First-principles data

Task: estimate the DFT (PBE) result for IrNiGeSi (Pm) (fixed CoNiGeSi cell).
Answer: D(E) averaged from about 0.2 eV below to about 0.2 eV above E_F 0.394 states/eV per atom

Q: What does DFT (PBE) give for PdNi3GeSi3 (Pm) (ε_[010] = +2%, uniaxial)?
A: The D(E) averaged from about 0.2 eV below to about 0.2 eV above E_F is 0.326 states/eV per atom, the E_strained − E_unstrained is 0.461 meV atom⁻¹ and the longitudinal stress in uniaxial tension (+) or compression (−) is 0.829 GPa.

Q: What does PET-OMAD-S (machine-learned potential) give for In3GaTe3Se (Immm) (+2.4% uniaxial deformation along [100], cell otherwise fixed)?
A: The E_strained − E_unstrained is 3.441 meV atom⁻¹ and the longitudinal stress in uniaxial tension (+) or compression (−) is 1.587 GPa.

Task: estimate the DFT (PBEsol) result for NbVO5 (Cm) (biaxially strained by +1.6% in the (001) plane, cell otherwise fixed).
Answer: lowest zone-center optical phonon frequency (negative if imaginary) -36.97 cm-1, ⟨ε_∞⟩ 5.786 and long-wavelength refractive index n_∞ averaged over polarisation directions 2.405

Task: estimate the GFN1-xTB (tight binding) result for zincblende SiGe (F-43m) ((001) plane strained biaxially by -0.75%) (remark: doubtful: the gap is so narrow that the bands may be inverted).
Answer: orientationally averaged effective hole mass (harmonic average) 0.211 m_0

Task: estimate the DFT (PBEsol) result for CaSrPb2O6 (P4/mmm) (fixed CaSrTi2O6 cell).
Answer: average nearest-neighbor distance 2.094 Å and mean bond length between the Pb site and its 6 nearest neighbours 1.937 Å

Q: What does Stillinger-Weber (force field) give for CdZnSSe (R3m) ((0001) plane strained biaxially by +1%)?
A: The lowest zone-center optical phonon frequency (negative if imaginary) is 93.30 cm-1.

Task: estimate the rev-vdW-DF2 result for TaWC2 (R-3m) (+2.4% uniaxial deformation along [1-100], cell otherwise fixed).
Answer: average v_F 7.036 10⁵ m/s

Q: What does PET-OMAD-S (machine-learned potential) give for Ta6VC7 (Immm)?
A: The B_0 is 302 GPa.

Task: estimate the SevenNet-l3i5 (machine-learned potential) result for CuO (Fm-3m).
Answer: ΔE_f -0.42 eV atom⁻¹
Measurements on CuO (monoclinic, C2/c) find a formation enthalpy of -155.2 kJ/mol (298 K).

Q: What does DFT (PBE) give for theta-TaN (P-6m2) (+3% biaxial strain in the (0001) plane)?
A: The lowest zone-center optical phonon frequency (negative if imaginary) is 473.6 cm-1.

Task: estimate the MACE-MPA-0+D3(BJ) (machine-learned potential) result for AlSc4InN6 (C2/m).
Answer: ΔE_f -1.57 eV atom⁻¹

Q: What does PBE+D3(BJ) give for Bi2Sb2S3Te3 (Cm) ((010) plane strained biaxially by -1%)?
A: The lattice parameter along the a axis is 19.29 Å, the lattice parameter b is 4.163 Å, the length of lattice vector c is 7.071 Å, the ρ is 6.723 g cm⁻³, the average nearest-neighbor distance is 2.817 Å and the shortest center-to-vertex distance in the Sb coordination polyhedron is 2.670 Å.

Q: What does HSE06+D3(BJ) give for a two-dimensional (2D) nanosheet of LiCuBr2 (+1% in-plane uniaxial strain perpendicular to the shortest lattice vector)?
A: The calculated E_g^dir is 4.044 eV.

Q: What does DFT (r2SCAN) give for Ga3AlIn2N6 (P31m) (+1.5% uniaxial strain along [1-100])?
A: The V/N is 12.6 Å³ per atom.

Q: What does DFT (PBE) give for Pr2Mn9Co3P7 (Pm)?
A: The ΔE_f is -0.68 eV atom⁻¹.

Q: What does LDA (VWN) give for SrMgH4 (Cmc21) (under 4 GPa pressure)?
A: The calculated E_g^dir is 2.731 eV.

Task: estimate the MACE-MPA-0 (machine-learned potential) result for double perovskite Ba2YNbO6 (-4.5% uniaxial deformation along [111], cell otherwise fixed).
Answer: E_strained − E_unstrained 23.38 meV atom⁻¹ and longitudinal stress in uniaxial tension (+) or compression (−) -11.15 GPa

Task: estimate the DFT (PBE) result for Ni6GeSi (P4/mmm) (ε_[001] = +1%, uniaxial).
Answer: mean strain normal to the load axis -0.334 %

Q: What does PET-OMAD-S+D3(BJ) (machine-learned potential) give for BiSb7Te12 (R3m)?
A: The V/N is 29.9 Å³ per atom.

Q: What does DFT (PBEsol) give for fluorite-type CoSi2 (Fm-3m) (biaxially strained by -1.5% in the (111) plane, cell otherwise fixed)?
A: The lowest zone-center optical phonon frequency (negative if imaginary) is 357.8 cm-1.

Task: estimate the DFT (r2SCAN) result for α-quartz SiO2 (P3221) ((0001) plane strained biaxially by -1%).
Answer: lattice parameter along the a axis 4.875 Å, length of lattice vector c 5.437 Å, ρ 2.674 g cm⁻³, average nearest-neighbor distance 1.612 Å, shortest center-to-vertex distance in the O coordination polyhedron 1.612 Å and largest O–ligand distance in the first coordination shell 1.617 Å
Experimentally, unstrained SiO2 (quartz, P3121) has a density of 2.6 g/cm³ (293 K). Experimentally, unstrained SiO2 (α-quartz, P3121) has a = 4.91, c = 5.4 Å.

Task: estimate the DFT (PBEsol) result for cubic antiperovskite Cu3PdN.
Answer: D(E) averaged from about 0.2 eV below to about 0.2 eV above E_F 0.113 states/eV per atom

Q: What does GFN1-xTB (tight binding) give for In7NP3As3 (Imm2) ((001) plane strained biaxially by -0.75%)?
A: The E_strained − E_unstrained is 0.618 meV atom⁻¹ and the direction-averaged in-plane stress σ_ip (positive for tension) is -0.510 GPa.